Computed values

crystal & space group & functional & r2SCAN band gap without spin-orbit coupling [eV] & measured \\
\hline
CaSr$_3$Te$_4$ & Cmmm, #65 & DFT-r2SCAN & 2.06 & - \\
AlPt$_2$SbZr$_2$ & I$\bar{4}$2d, #122 & DFT-r2SCAN & 1.23 & - \\
BaBe$_4$Li$_2$O$_6$ & P4/ncc, #130 & DFT-r2SCAN & 5.84 & band gap = 3.8 eV (undoped) \\
AlB$_2$GaO$_6$ & R$\bar{3}$, #148 & DFT-r2SCAN & 5.86 & - \\
CsLiCeO3 & Cmcm & DFT-r2SCAN & 2.54 & - \\
AtBr$_2$Tl$_3$ & Immm, #71 & DFT-r2SCAN & 1.97 & - \\
KSeH & P21/m & DFT-r2SCAN & 3.33 & - \\
Br$_9$Cs$_3$Sn$_2$Sr & P$\bar{3}$m1, #164 & DFT-r2SCAN & 2.26 & - \\
luneburgite Mg$_3$[BPO$_4$(OH)$_3$]$_2$·6H$_2$O & - & DFT-r2SCAN & 5.96 & - \\
Ba2YO3Br & P4/nmm & DFT-r2SCAN & 3.94 & - \\
Cd$_3$In$_2$S$_6$ & R3, #146 & DFT-r2SCAN & 1.71 & - \\
CsKCd2Sb2 & P-3m1 & DFT-r2SCAN & 0.55 & - \\